| crystal | symmetry | case | functional | remark | result |
|---|---|---|---|---|---|
| alpha-aluminium oxide | #167 | lanthanum at the aluminum position neighboring an oxygen self-interstitial, charge 0, C1 symmetry, atom: the defect's O, with 1 O, 1 Al and 1 La as neighbours | r2SCAN | - | highest local vibrational mode (LVM) frequency with only this atom allowed to move 839 cm-1; Einstein wavenumber along the intermediate principal axis (all other atoms fixed) 651 cm-1; lowest principal Einstein frequency of the atom with the rest of the lattice held fixed 384 cm-1 |
| A-type lanthanum(III) oxide | - | aluminum at the lanthanum position neighboring nitrogen at the oxygen position, charge 0, spin 1/2, on the O site with 6 La at a mean 2.73 Å, about Cs symmetry, nucleus: O with 4 La at 2.36 to 2.48 Å, 4.75 Å from the atom with the most spin | HSE06 | this charge is never the stable one | principal component of A(¹⁷O) with the smallest absolute value -5.79 MHz; ¹⁷O principal hyperfine coupling constant (middle by magnitude) -5.83 MHz; principal component of A(¹⁷O) with the largest absolute value -15.2 MHz; core spin-polarisation contribution to A_iso(¹⁷O) 2.53 MHz |
| surface reaction CH3CH2CH2CH3_ads → CH3CH2CH2CH2_ads + H_ads on CoSi2(110), Co/Si termination | - | - | r2SCAN+rVV10//rev-vdW-DF2 | not checked against measurements | reaction energy for separately adsorbed reactants and products -0.11 eV |
| w-indium(III) nitride | - | carbon at the nitrogen position, charge state 0, 1 unpaired electron, defect density 1e20 cm⁻³, isotropic average | HSE06 (partly with r2SCAN force constants) + T-matrix and Boltzmann transport | the same calculation in r2SCAN missed its lab check; leaves out scattering by the defect's spin or reorientation; rough, as its electronic state depends on the k-points | relative decrease in lattice thermal conductivity κL at room temperature 63 %; defect-induced thermal resistivity at room temperature 13 m K/kW |
| clean (001)-oriented monoclinic HfO2 surface | - | surface Hf atom (bonded to 5 O, and to F of the adsorbate; 0.9 Å below the adsorbate-free surface's top heavy atom; Hf-O 1.92 to 2.41 Å, Hf-adsorbate F 2.08 Å) beside reacted hexafluorobutadiene (split into C4F4 (on Hf and O) and 2 × F (on Hf)), coverage = 0.95/nm2 | HSE06 ΔSCF on r2SCAN+rVV10 geometries | its lab check passed, but had no case like this; the surface is metastable, as it has a lower form; its calibration, in a metal, may not carry over; other products may be lower; less sure for a transition metal in a compound | EB(Hf 4f7/2) (adsorbate-free surface E_vac = 0, calibrated to one experimental line) 22.45 eV |
| gaseous InMe2(NSi2H6) | - | name: (disilylamido)dimethylindium | binary-encounter-Bethe (BEB) theory on G0W0 levels//ωB97X-D3(BJ) | not checked against measurements | k_ion (Maxwellian electrons, kBT = 2 eV) 5.8e-16 m³/s; k_ion (Maxwellian electrons, kBT = 3 eV) 4.8e-15 m³/s; k_ion (Maxwellian electrons, kBT = 5 eV) 3.2e-14 m³/s; k_ion (Maxwellian electrons, kBT = 10 eV) 1.6e-13 m³/s |
| quartz (silicon dioxide) | #154 | boron at the silicon position neighboring sulfur at the oxygen position, charge 0, spin 1/2, about C1 symmetry, nucleus: O with 2 Si at 1.61 to 1.62 Å, 2.93 Å from the atom with the most spin | HSE06 | - | isotropic hyperfine interaction with the oxygen-17 nucleus -8.35 MHz; A_dip(¹⁷O) (A∥ = A_iso + 2A_dip) -4.74 MHz; quadrupolar coupling constant χ of oxygen-17 -5.01 MHz; EFG asymmetry parameter η 0.19; spin density integrated over the atom's Voronoi cell 0.028 electrons; site-projected net spin of s character (PAW sphere) 0.001 electrons |
| amorphous ternary oxide containing indium and zinc in a mole ratio of 1 to 2 | - | O atom (bonded to 2 In and 2 Zn at 1.94 to 2.14 Å), quenched sample no. 3, free of defects | HSE06 on r2SCAN geometries | such values missed their lab check; a learned potential made the glass | C_Q(¹⁷O) 2.29 MHz |
| N at the Σ9 (114)[1-10] symmetric tilt grain boundary in fcc Rh | - | interstitial solute, areal density 0.82 nm⁻² | LAK + Landauer transport | the same calculation in r2SCAN missed its lab check on pure metals' clean boundaries; may not be converged | solute contribution to the specific grain boundary resistance 0.051 fΩ m²; areal resistance 0.450 fΩ m²; mean reflection coefficient for electrons 51.8 %; Landauer conductance divided by cross-sectional area 1.152 ×10¹⁵ S/m² |
| ZrN | Fm-3m | Re migration by the interstitial mechanism | r2SCAN | - | Bader charge on Re in the most stable configuration 0.09 e; m_Re, lowest-energy state 0 μ_B; defect relaxation volume in the ground state 25.2 Å3; shortest Re-N distance in the lowest-energy state 2.02 angstrom; shortest Re-Zr distance in the lowest-energy state 2.27 angstrom |
| amorphous ternary oxide containing indium and zinc in a mole ratio of 1 to 5 | - | 13 O atoms (those within 4 Å of the defect) at an O vacancy holding one H (charge -1; as H on metal; the missing O was bonded to 1 In and 3 Zn; nearest metals Zn at 1.7 Å, Zn at 1.9 Å, In at 2.1 Å, Zn at 2.6 Å and Zn at 2.9 Å) | r2SCAN | not checked against measurements; a learned potential made the glass; it may ionize in a larger cell; metals trap two of the electrons, and in HSE06 such forms are almost never as stable as charge +1; without the cell's charged background, about 0.2 eV higher per unit of positive charge | mean O 1s binding energy shift in the initial-state approximation, relative to the same atoms without the defect -0.14 eV |
| β-Si3N4(0001) with surface densities of 6.0 nm⁻² for NH2 and 6.0 nm⁻² for NH | - | band of the rock of CH3 bonded to N (the highest in wavenumber of 3 such; 2 modes per cell) at the reacting site after the step N-H* + HfCp(NMe2)3 → N-Hf(C5H5)(NMe2)2* + HNMe2, 1.5 nm² surface cell | PBEsol | not checked against measurements; the product may have lower forms | IR band intensity per simulation cell (electric field along the surface normal) 2.5 km/mol |
| orthorhombic Hf0.5Zr0.5O2 thin film between (111)-oriented TiN electrodes | - | Ti atom (bonded to 2 O at 2.01 to 2.12 Å, 3 N at 2.07 to 2.16 Å and 1 Al at 2.88 Å; bonded to the added Al; in the electrode's outer plane that the polarization points towards) at Al on Zr's site (2.8 Å into the orthorhombic Hf0.5Zr0.5O2 from the electrode's outer plane that the polarization points towards) in a stack | LAK ΔSCF on r2SCAN geometries | atoms' shifts narrowly missed their lab check; one small model of the interface; the stack's own moments are left out | defect-induced shift in the Ti 2p binding energy of the same atom 0.18 eV |
| reaction Cu(acac)* → Cu* + acac* on Al/Cu-terminated η2-CuAl(001) (axes b < c < a) | - | acac: acetylacetonate | r2SCAN+rVV10//rev-vdW-DF2 | this method puts whole depositions too far uphill | reaction energy for separately adsorbed reactants and products 0.22 eV |
| β-gallia | - | beryllium at the gallium position neighboring calcium at the gallium position, charge -1, spin 1/2, on the Ga site with 4 O at a mean 1.84 Å and the Ga site with 6 O at a mean 2.00 Å, about C1 symmetry, nucleus: O with 1 Be at 1.73 Å, 1 Ga at 2.06 Å and 1 Ca at 2.33 Å, with the most spin | r2SCAN on HSE06 geometries | in a test radical the isotropic part was over 25% off the all-electron value | isotropic hyperfine interaction with the oxygen-17 nucleus -94.7 MHz; A_dip(¹⁷O) (A∥ = A_iso + 2A_dip) -117 MHz |
| one Fe adatom on freestanding monolayer h-BN with a ring vacancy of six atoms whose 6 edge atoms each bear one H | - | saddle-point geometry for through-sheet diffusion | r2SCAN+rVV10 | - | shortest iron–boron distance 2.42 angstrom; energy required to deform the sheet 1.27 eV |